Calculated properties

r2SCAN meta-GGA predicts that rhombohedral Mg4Pd2Pt (space group R-3m) has an interband ε2 (3 eV) of 6.8 and an interband ε2 (5 eV) of 3.4.